DFT results

LAK ΔSCF on r²SCAN geometries gives a Ga atom (neighbours O at 1.82, 1.82, 1.87 and 1.89 Å; nearest metal Ga at 2.93 Å; 2.61 Å from the defect) at interstitial H (charge +1; as a hydroxyl; nearest metals Ga at 2.4 Å, Zn at 2.6 Å, Ga at 2.6 Å, Ga at 3.1 Å and Zn at 3.1 Å) in InGaZnO4 in the amorphous phase (remark: not checked against measurements; a learned potential made the glass; without the cell's charged background, about 0.2 eV higher per unit of positive charge) a XPS chemical shift ΔEb of the Ga 2p level relative to its mean in the defect-free film of 0.48 eV.